Calculated properties

Within PBEsol (partly with r²SCAN force constants) + T-matrix and Boltzmann transport, a Fe dopant on a Ga site in wurtzite gallium nitride (defect conc. 1E20/cm³, zero charge, 5 unpaired e⁻) (remark: the same calculation in r2SCAN missed its lab check; leaves out scattering by the defect's spin or reorientation) is found to have an average phonon-defect scattering rate at 1 THz due to force-constant changes only of 0.016 ns⁻¹, an average phonon-defect scattering rate at 1.5 THz due to force-constant changes only of 0.078 ns⁻¹, an average phonon-defect scattering rate at 2 THz due to force-constant changes only of 0.24 ns⁻¹, an average phonon-defect scattering rate at 3 THz due to force-constant changes only of 1.1 ns⁻¹, an average phonon-defect scattering rate at 4 THz due to force-constant changes only of 5.0 ns⁻¹ and an average phonon-defect scattering rate at 6 THz due to force-constant changes only of 10 ns⁻¹.
An Y dopant on a Ge site in rutile germanium dioxide (N_defect = 1e20 cm^-3, charge state -1, free-carrier scattering omitted) was studied in PBEsol (partly with r²SCAN force constants) + T-matrix and Boltzmann transport (remark: the same calculation in r2SCAN missed its lab check on dopants that give free carriers; the defect's scattering is probably a little low; rough, as an atom is too loosely held to be harmonic), where its average phonon-defect scattering rate at 1.5 THz due to force-constant changes only equals 1.5 ns⁻¹, its average phonon-defect scattering rate at 2 THz due to force-constant changes only equals 3.0 ns⁻¹, its average phonon-defect scattering rate at 3 THz due to force-constant changes only equals 13 ns⁻¹, its average phonon-defect scattering rate at 4 THz due to force-constant changes only equals 81 ns⁻¹, its average phonon-defect scattering rate at 6 THz due to force-constant changes only equals 110 ns⁻¹ and its average phonon-defect scattering rate at 8 THz due to force-constant changes only equals 130 ns⁻¹.